Simulation summary

Compound & Symmetry & System & Functional & Remark & Result \\
\hline
a-GaZnO (Ga:Zn = 1:2) & - & Zn atom (neighbours O at 1.93, 1.98 and 2.02 Å; H at 1.69 Å; nearest metal Zn at 2.86 Å; 1.69 Å from the defect) at an O vacancy holding one H (charge 0; as H on metal; the missing O was bonded to 1 Ga and 2 Zn; nearest metals Zn at 1.2 Å, Ga at 1.7 Å, Zn at 2.5 Å, Zn at 3.3 Å and Ga at 3.4 Å) & HSE06 on r2SCAN geometries & a learned potential made the glass; it may ionize in a larger cell; this form is never the stable one in HSE06 & atomic s spin population ρs in the PAW sphere 0.018 electrons; atomic p spin population (PAW sphere) 0.027 electrons; d spin density integrated over the atom's PAW sphere 0.012 electrons \\
antipolar Pbca phase of Hf₀.₅Zr₀.₅O₂ with 12.5% cation-site Y and 6.25% anion-site F substitution & - & fully relaxed Hf₁₄Zr₁₄Y₄O₆₀F₄ supercell, one special quasi-random structure & HSE06 on r2SCAN+rVV10 geometries & not checked against measurements & energy above the polar orthorhombic phase (Pca2_1) -5.9 meV per formula unit \\
AlSc & Pm3̄m & vacancy-mediated migration of Ge, starting from Ge_Sc + V_Sc, lowest-energy pair with Ge moved to the Al site & r2SCAN & this method missed its lab check; an upper bound & diffusion activation energy at constant vacancy concentration 0.71 eV \\
H-transfer step from adsorbed HCO to the Ir(100) surface, HCO* → CO* + H* & - & - & r2SCAN+rVV10//rev-vdW-DF2 & not checked against measurements & reaction energy at infinite separation of the adsorbed species -0.95 eV \\
alpha-quartz silica & - & N on the O site complexed with Hf on the Si site, charge +1, spin 1, about C1 symmetry, nucleus: O with 1 Si at 1.61 Å and 1 Hf at 1.88 Å, 2.86 Å from the atom with the most spin & HSE06 & - & ¹⁷O principal hyperfine coupling constant (smallest in magnitude) -0.06 MHz; ¹⁷O HFC principal value Aii (second largest in magnitude) -0.51 MHz; largest-magnitude principal value of the ¹⁷O hyperfine tensor -5.04 MHz; core-polarisation term of the isotropic ¹⁷O HFCC 1.26 MHz \\
clean m-HfO₂(1̄11) & - & I atom (bonded to 2 Hf of the surface) of reacted SiI4 (split into I3Si (on Hf and O) and I (on Hf)), surface concentration Γ = 0.76 nm⁻² & r2SCAN ΔSCF on r2SCAN+rVV10 geometries & its lab check passed, but had no case like this; other products may be lower & I 3d5/2 binding energy (referenced to the vacuum level of the adsorbate-free surface, calibrated to one measured line) 623.95 eV \\
aqueous Cd-Te scission with OH⁻ as the etching species (Cd(OH)(H₂O)₂-TeH cluster for CdTe) & - & explicit solvation by 3 extra waters, 1 molar etchant, hydrolytic mechanism & LC-ωPBE-D3(BJ)/SMD//B3LYP-D4 & this method missed its lab check; a structure keeps a stray imaginary mode; includes the metal's uptake of water; the metal may hold too few waters & Gibbs free energy of the reactant complex relative to the separated reactants at 25 °C -11.0 kJ mol⁻¹; free energy change from the separate reactants to the Cd-Te bond-breaking transition state at 25 °C 41.5 kJ mol⁻¹; Gibbs free energy of the product complex relative to the separated reactants at 25 °C 34.6 kJ mol⁻¹ \\
wurtzite gallium nitride & P6₃mc & F on the N site complexed with Cd on the Ga site, most stable geometry for each charge state & HSE06 & not checked against measurements & change in defect formation energy at -1.5% volumetric strain under hydrostatic deformation, charge state -1, Fermi level at the VBM 228 meV; change in defect formation energy at +1.5% volumetric strain under hydrostatic deformation, charge state -1, Fermi level at the VBM -232 meV; change in defect formation energy at -2% biaxial strain in the (001) plane for charge state -1, with the Fermi level at the VBM 98 meV; formation enthalpy change of the defect in charge state -1 with uniaxial loading along [100] to -1% strain, preferred orientation, Fermi energy at the valence-band edge -31 meV; formation enthalpy change of the defect in charge state -1 with uniaxial loading along [100] to +1% strain, preferred orientation, Fermi energy at the valence-band edge -87 meV \\